DFT results

According to rev-vdW-DF2, an ordered monolayer of the phosphonic acid C6H7O3P (R-PO(OH)2 → RPO3H* + H*, R = phenyl, H* on a surface anion) on bare tetragonal SrTiO3(001), TiO2-ended (3.3 molecules per nm², 1 per cell) (remark: this kind of calculation missed its lab check; such tilts were far too large) has a chain tilt with respect to the substrate normal of 26 degrees.
At the rev-vdW-DF2 level, an ordered monolayer of the carboxylic acid C12H25NO2 (R-COOH → RCOO* + ½ H2, R = 11-aminoundecyl) on clean NiAl(110) surface (4.33 molecules per nm², 1 per cell) (remark: this kind of calculation missed its lab check; such tilts were far too large) shows a chain tilt with respect to the substrate normal of 41 degrees.
At the rev-vdW-DF2 level, an ordered monolayer of the alkyne C12H5F17 (R-C≡CH → RCC* + ½ H2, R = 1H,1H,2H,2H-perfluorodecyl) on pristine (111) facet of Ni (3.21 molecules per nm², 1 per cell) (remark: this kind of calculation missed its lab check; such tilts were far too large) shows a chain tilt with respect to the substrate normal of 44 degrees.
At the rev-vdW-DF2 level, an ordered monolayer of the carboxylic acid C13H26O2 (R-COOH → RCOO* + ½ H2, R = dodecyl) on bare WC(0001), ending in W (4.55 molecules per nm², 1 per cell) (remark: this kind of calculation missed its lab check; such tilts were far too large; a carboxylate has bent over, and binds through its carbon too) shows a chain tilt with respect to the substrate normal of 37 degrees.